{"compound": "Na₂AsPS₄", "space_group": "P1", "system": "+2% axial strain in the [001] direction", "method": "r2SCAN+D3(BJ)", "static relative permittivity": 7.5}
{"compound": "GaAl4P5", "space_group": "I-4", "method": "r2SCAN", "static relative permittivity": 9.9}
{"compound": "tetragonal yttrium orthoniobate", "system": "(001) in-plane biaxial strain of +0.8%", "method": "r2SCAN", "static relative permittivity": 18.4}
{"compound": "La₂C₂SO", "space_group": "Cm", "method": "PBEsol", "static relative permittivity": 18.9}
{"compound": "lithium platinate", "space_group": "C2/m", "method": "r2SCAN", "static relative permittivity": 17.8}
{"compound": "ZnCdSSe", "space_group": "Pmn2₁", "method": "r2SCAN", "static relative permittivity": 9.2}
{"compound": "K2AcLaSe4", "space_group": "P2/m", "method": "PBEsol", "static relative permittivity": 12.4}
{"compound": "ZnBa₂Te₂F₂", "space_group": "P4̄m2", "method": "r2SCAN", "static relative permittivity": 12.1}
{"compound": "BaSr3Mg2As4", "space_group": "Cm", "system": "on the lattice of BaSr3Mg2P4", "method": "r2SCAN", "static relative permittivity": 13.3}
{"compound": "Sc2In2AlN5", "space_group": "R3m", "system": "at 4 GPa", "method": "r2SCAN", "static relative permittivity": 33.4}
{"compound": "MgCaLi₂BrCl₅", "space_group": "P1", "method": "PBEsol", "static relative permittivity": 8.7}
{"compound": "NaKBr2", "space_group": "Fm-3m", "method": "r2SCAN", "remark": "doubtful: two programs disagree under PBEsol", "static relative permittivity": 19.8}
{"compound": "Cd₃MgS₂Te₂", "space_group": "Fmm2", "method": "r2SCAN", "static relative permittivity": 9.4}
{"compound": "MgKRbH₄", "space_group": "I4mm", "system": "at a pressure of 20 GPa", "method": "PBEsol+D4", "static relative permittivity": 6.2}
{"compound": "Mg2CuGaSe4", "space_group": "I-42m", "method": "PBEsol", "remark": "doubtful", "static relative permittivity": 9.7}
{"compound": "Ti₃HfSi₂C₆", "space_group": "P3m1", "system": "(0001) in-plane biaxial strain of +0.75%", "method": "PBEsol", "remark": "doubtful", "static relative permittivity": 24.7}
{"compound": "SnGe2S6", "space_group": "C2/c", "system": "on the lattice of SnGe2Se6", "method": "r2SCAN", "static relative permittivity": 8.3}
{"compound": "Ca2LaTaO6", "space_group": "R-3", "system": "+1.6% biaxial strain in the (0001) plane", "method": "PBEsol", "static relative permittivity": 30.6, "measured": "unstrained Ca2LaTaO6 (P21/c): static permittivity = 23 (ceramic, at microwave frequency)"}
{"compound": "Lu₂MgO₄", "space_group": "Fd3̄m", "method": "PBEsol", "static relative permittivity": 13.6}
{"compound": "CsC", "space_group": "P6̄2m", "method": "r2SCAN", "static relative permittivity": 9.7}
{"compound": "K2Pd3Se4", "space_group": "Fmmm", "method": "r2SCAN+D3(BJ)", "remark": "doubtful", "static relative permittivity": 11.6}
{"compound": "KAsF₄", "space_group": "C2", "method": "r2SCAN", "static relative permittivity": 6.2}
{"compound": "Zn₂HgS₃", "space_group": "C2", "method": "PBEsol", "static relative permittivity": 16.6}
{"compound": "InPtHfLi", "space_group": "F4̄3m", "method": "PBEsol", "static relative permittivity": 24.1}
{"compound": "LuLaCdSiO₆", "space_group": "R3", "system": "using the MgLaLuSiO₆ cell parameters", "method": "r2SCAN", "static relative permittivity": 16.2}
{"compound": "YCd₂PO₆", "space_group": "R3̄", "method": "r2SCAN", "static relative permittivity": 27.9}
{"compound": "Ga₂ScYN₄", "space_group": "C2/m", "method": "PBEsol", "static relative permittivity": 43.9}
{"compound": "ScIn₃O₆", "space_group": "R3̄", "system": "using the Y₃ScO₆ cell parameters", "method": "PBEsol", "static relative permittivity": 18.7}
{"compound": "Cd₃BeS₂Se₂", "space_group": "R3m", "system": "(101̄0) in-plane biaxial strain of -0.5%", "method": "PBEsol", "remark": "doubtful", "static relative permittivity": 10.2}
{"compound": "RhLiS₂", "space_group": "P3̄m1", "method": "PBEsol", "remark": "doubtful", "static relative permittivity": 18.8}
{"compound": "Li₃BrICl", "space_group": "Cc", "system": "+1.5% biaxial (100) strain at constant perpendicular cell length", "method": "r2SCAN", "static relative permittivity": 5.1}
{"compound": "MgAs2", "space_group": "Pna21", "method": "r2SCAN", "static relative permittivity": 9.4}